Q: What does DFT (LDA) give for MnPSe3 in C2/m?
A: The net magnetic moment μ is 0.9 μB per atom.

Task: estimate the DFT-PBE result for the rhombohedral ordered In$_{0.6}$Al$_{0.4}$P (11-20) surface in R3m, no. 160 (8.1 Å film).
Answer: ionization potential 5.3 eV

Task: estimate the rVV10 result for monoclinic Mo$_{4}$SSe$_{4}$Te$_{3}$ in Pm, no. 6.
Answer: cell length a 5.906 Å, b-axis length 3.427 Å and c 13.63 Å

Task: estimate the r²SCAN+SOC result for Pb substituting for Al (site 1 of 4) in TaTiAl8 in P2/m (1 in 32) (remark: doubtful: it includes the strain energy of another functional's geometry).
Answer: substitution energy 1.6 eV